Calculated properties

At the r2SCAN+rVV10 level, YTeSe [Immm, no. 71] shows a Vzz at the Y nucleus of -1.36 ×10²¹ V/m², a quadrupole asymmetry parameter for yttrium of 0.26, a Vzz at the Te nucleus of 65.7 ×10²¹ V/m², a quadrupole asymmetry parameter for tellurium of 0.24, a Vzz at the Se nucleus of -4.03 ×10²¹ V/m² and a quadrupole asymmetry parameter for selenium of 0.70. At the r2SCAN+rVV10 level, the 121Sb Mössbauer spectrum of K2NiSb2 [Cmcm] shows a δIS (Sb, rel. to InSb) of 0.13 mm/s, a quadrupolar coupling constant at the Sb nucleus of -12.45 mm/s, a Vzz at the Sb nucleus of 28.4 ×10²¹ V/m² and a quadrupole asymmetry parameter for antimony of 0.07. According to r2SCAN+U, RbLiPuO3 [P21/m] has a magnetic polarization J of 0.46 T. At the r2SCAN+U+rVV10 level, MnYCsCl6 [P312, no. 149] shows a VB effective density of states at room temperature of 7.5e+20 cm⁻³, a spacing between the uppermost valence band and the next one of like spin of 0.00 eV and a splitting between the highest spin-up and highest spin-down valence states of 1.06 eV. At the r2SCAN+U shifted to the HSE06 gap level, Ca2AlCrO5 [Ima2] shows a direct absorption onset at α = 1 μm⁻¹ of 4.82 eV, a calculated onset energy in excess of the band gap Eg of 0.80 eV, a direct absorption onset at α = 10 μm⁻¹ of 5.90 eV, a 589 nm absorption coefficient due to k-conserving transitions of 0.00 per μm and a theoretical maximum power conversion efficiency of a 0.5 μm thick solar cell from direct absorption of 0.0 %. According to r2SCAN+rVV10, Bi2PdBa3 [Pnma, no. 62] has a c-axis electron effective mass of 0.43 mₑ, an electron effective mass along b of 0.47 mₑ and an electron m* (∥ a) of 0.77 mₑ. At the r2SCAN+rVV10 level, Rb2Li2PaSe4 [C2/m] shows a magnitude of the Li quadrupole coupling constant of 0.040 MHz and a highest NQR transition frequency for Li of 0.021 MHz. At the r2SCAN level, Zn6Sb [P4/mmm] shows an interband ε2 at 3 eV of 17 and an interband ε2 at 5 eV of 2.8. According to r2SCAN, Yb2SrLi4P4 [Immm, no. 71] has a mean atoms-in-molecules (AIM) charge on Li of 0.85 e, a mean atoms-in-molecules (AIM) charge on Sr of 1.36 e, a mean atoms-in-molecules (AIM) charge on Yb of 1.43 e and a mean atoms-in-molecules (AIM) charge on P of -1.91 e. According to r2SCAN, Ru3La2Ge [R-3m, no. 166] has a volume per atom of 18.9 A^3/atom. According to r2SCAN, MnPt2Al4 [R-3m] has a first-neighbor distance r(Pt–Al) of 2.52 Å and a first-neighbor distance r(Mn–Al) of 2.67 Å. According to r2SCAN, In2Ir2Co2MnTi [P-4m2, no. 115] has a DOS(EF) of 0.33 per eV per atom. According to r2SCAN+U, BaMnSe2O8 [R-3, no. 148] has a magnetic polarization J of 0.34 T. According to r2SCAN+U+rVV10, MnC6O6N2H6S2F6 [P-1] has a magnitude of the N quadrupole coupling constant of 2.83 MHz, a highest NQR transition frequency for N of 2.13 MHz, a Vzz at the S nucleus of -1.83 ×10²¹ V/m², a quadrupole asymmetry parameter for sulfur of 0.11, a magnitude of the S quadrupole coupling constant of 3.08 MHz and a highest NQR transition frequency for S of 1.54 MHz. At the r2SCAN+rVV10 shifted to the HSE06 gap level, SrPS4 [P-1] shows a refractive index in the long-wavelength limit of 2.21, a high-frequency dielectric constant of 4.86, a refractive index at 589 nm of 2.30, a zero-frequency electronic birefringence Δn(0) of 0.160, a Δn at 589 nm of 0.193 and a Vd of 17. According to r2SCAN, Th2FeLaN5 [I4/mcm, no. 140] has a Vzz at the La nucleus of -6.49 ×10²¹ V/m², a quadrupole asymmetry parameter for lanthanum of 0.20, a magnitude of the La quadrupole coupling constant of 32.3 MHz, a highest NQR transition frequency for La of 6.90 MHz, a Vzz at the Fe nucleus of 6.11 ×10²¹ V/m² and a quadrupole asymmetry parameter for iron of 0.28. According to r2SCAN+U, VSrBaF6 [P-31c, no. 163] has a Ba 5p orbital occupancy per atom of 5.9, an occupied Ba 5p band center relative to the valence band maximum of -13.31 eV, a V 3d orbital occupancy per atom of 3.4, an occupied V 3d band center relative to the valence band maximum of -0.76 eV, a F 2p orbital occupancy per atom of 5.7 and an occupied F 2p band center relative to the valence band maximum of -5.92 eV. According to r2SCAN+rVV10, AlInS2 [C2/c, no. 15] has an elastic stiffness C11 of 62.8 GPa, an elastic stiffness C12 of 13.9 GPa, an elastic stiffness C13 of 31.3 GPa, an elastic stiffness C22 of 38.2 GPa, an elastic stiffness C23 of 13.1 GPa and an elastic stiffness C33 of 60.1 GPa. At the r2SCAN level, PdMgSc [P-62m, no. 189] shows a mean atoms-in-molecules (AIM) charge on Sc of 1.52 e, a mean atoms-in-molecules (AIM) charge on Mg of 1.42 e and a mean atoms-in-molecules (AIM) charge on Pd of -2.94 e. At the r2SCAN level, CoFe2 [P4/mmm, no. 123] shows a first-neighbor distance r(Fe–Co) of 2.45 Å and a dNN(Fe–Fe) of 2.48 Å. At the r2SCAN level, Zn4NiBa [Immm, no. 71] shows a ρλ product along the least favorable axis of 36.6 ×10⁻¹⁶ Ω m². According to r2SCAN, ZrCuTlSeS2 [Cmcm, no. 63] has an a-axis hole effective mass of 0.27 mₑ, a hole effective mass along c of 0.68 mₑ and a mh* along b of 28 mₑ. According to r2SCAN, GaIr2BaP [I4mm, no. 107] has a first-neighbor distance r(Ir–P) of 2.31 Å, a first-neighbor distance r(Ir–Ga) of 2.49 Å and a first-neighbor distance r(Ba–P) of 3.41 Å. At the r2SCAN level, Mn5Y12C15 [P-62m, no. 189] shows an Y 4d orbital occupancy per atom of 1.9, an EF-referenced center of mass of the occupied Y 4d partial DOS of -3.13 eV, a Mn 3d orbital occupancy per atom of 5.7, an EF-referenced center of mass of the occupied Mn 3d partial DOS of -2.65 eV, a C 2p orbital occupancy per atom of 3.3 and an EF-referenced center of mass of the occupied C 2p partial DOS of -3.56 eV.